First-principles data

* FeMnLa in Imma: LDA (VWN) density of states within about 0.2 eV of the Fermi level 1.202 states/eV per atom, spin polarisation near the Fermi level -28.75 %, largest spin moment on one atom 2.402 μB
* Nb2Ag2O3Se3 in R3, at 8 GPa: PBE density of states within about 0.2 eV of the Fermi level 0.328 states/eV per atom
* TiNbSnSrO6 in F-43m, at 2.5 GPa: PBE density of states within about 0.2 eV of the Fermi level 0.263 states/eV per atom
* LiHfZr2 in Pmm2, -0.75% uniaxial strain along [001]: PBEsol density of states within about 0.2 eV of the Fermi level 1.238 states/eV per atom, mean Fermi velocity 2.413 10⁵ m/s, energy relative to the unstrained cell 0.250 meV/atom, uniaxial stress, positive in tension -0.410 GPa
* Al2NbTi in Pmmm, at 3 GPa: PBE density of states within about 0.2 eV of the Fermi level 0.669 states/eV per atom
* Si2CGe in P3m1, +2.4% uniaxial strain along [11-20]: PBEsol density of states within about 0.2 eV of the Fermi level 0.177 states/eV per atom, uniaxial stress, positive in tension 3.013 GPa
* rocksalt HfN: revPBE density of states within about 0.2 eV of the Fermi level 0.317 states/eV per atom, mean Fermi velocity 10.52 10⁵ m/s, shear modulus (Hill average) 149.8 GPa, Young's modulus (Hill average) 377.1 GPa, elastic constant C11 560.3 GPa, elastic constant C12 110.9 GPa; vs measured: shear modulus = 174 GPa (rock salt), Young's modulus = 498 GPa (rock salt, orientation average from single-crystal elastic constants), C11 = 679 GPa (rock salt), C12 = 119 GPa (rock salt)
* SnAlMo2Ti4 in R-3m: r2SCAN density of states within about 0.2 eV of the Fermi level 0.475 states/eV per atom
* MnFeCo2Ni4 in Pmm2, +2% uniaxial strain along [100], other dimensions held: PBE density of states within about 0.2 eV of the Fermi level 0.941 states/eV per atom, spin polarisation near the Fermi level -37.88 %, largest spin moment on one atom 3.129 μB, energy relative to the unstrained cell 3.070 meV/atom, uniaxial stress, positive in tension 4.715 GPa
* GaSbP2 in P3m1, on the lattice of GaAlP2: r2SCAN density of states within about 0.2 eV of the Fermi level 0.401 states/eV per atom
* B1 NbC: LDA density of states within about 0.2 eV of the Fermi level 0.351 states/eV per atom, mean Fermi velocity 8.350 10⁵ m/s
* CuAgCo2 in R3m, +2% biaxial strain in the (0001) plane, other dimensions held: PBEsol density of states within about 0.2 eV of the Fermi level 0.620 states/eV per atom, mean Fermi velocity 4.528 10⁵ m/s, spin polarisation near the Fermi level -49.52 %, largest spin moment on one atom 1.698 μB, energy relative to the unstrained cell 12.51 meV/atom, mean in-plane stress, positive in tension 7.709 GPa
* HgSn2ZnO4 in P4mm: LDA density of states within about 0.2 eV of the Fermi level 0.088 states/eV per atom
* ReNbSi4 in C2/m, +2.4% biaxial strain in the (001) plane, other dimensions held: PBE density of states within about 0.2 eV of the Fermi level 0.219 states/eV per atom, energy relative to the unstrained cell 23.34 meV/atom, mean in-plane stress, positive in tension 10.74 GPa
* D022-Ga3Ti, -0.8% biaxial strain in the (100) plane: LAK density of states within about 0.2 eV of the Fermi level 0.317 states/eV per atom, mean Fermi velocity 6.202 10⁵ m/s
* simple cubic Sb: LAK (remark: doubtful) density of states within about 0.2 eV of the Fermi level 0.480 states/eV per atom
* ScYSb4 in Amm2: r²SCAN+rVV10 density of states within about 0.2 eV of the Fermi level 0.484 states/eV per atom
* Al8YCa in Cmmm, +2.4% uniaxial strain along [010]: PBE density of states within about 0.2 eV of the Fermi level 0.491 states/eV per atom, energy relative to the unstrained cell 2.022 meV/atom, uniaxial stress, positive in tension 1.560 GPa
* β-Hg in I4/mmm: TPSS density of states within about 0.2 eV of the Fermi level 0.242 states/eV per atom, mean Fermi velocity 11.71 10⁵ m/s
* fcc Ru: LDA density of states within about 0.2 eV of the Fermi level 1.022 states/eV per atom, mean Fermi velocity 7.142 10⁵ m/s, shear modulus (Hill average) 210.7 GPa, Young's modulus (Hill average) 527.9 GPa, elastic constant C11 543.8 GPa, elastic constant C12 262.5 GPa; vs measured: Ru (P63/mmc): Young's modulus = 413.7 GPa (polycrystal, 293 K); Ru (hcp, P63/mmc): shear modulus = 173 GPa (298 K, annealed)
* RuTaC2 in P4/mmm: PBE density of states within about 0.2 eV of the Fermi level 0.712 states/eV per atom, mean Fermi velocity 2.639 10⁵ m/s, spin polarisation near the Fermi level -18.12 %, shear modulus (Hill average) 115.8 GPa, Young's modulus (Hill average) 309.3 GPa, elastic constant C11 472.7 GPa
* TaFeBa2O6 in P4/mmm: r2SCAN (remark: not the ground state) density of states within about 0.2 eV of the Fermi level 0.132 states/eV per atom, spin polarisation near the Fermi level -65.92 %, largest spin moment on one atom 3.988 μB
* SnGe in P63/mmc: MS2 density of states within about 0.2 eV of the Fermi level 0.531 states/eV per atom
* CdNiPd2 in Pmm2: PBEsol density of states within about 0.2 eV of the Fermi level 0.988 states/eV per atom, mean Fermi velocity 2.669 10⁵ m/s, spin polarisation near the Fermi level -41.13 %, largest spin moment on one atom 0.343 μB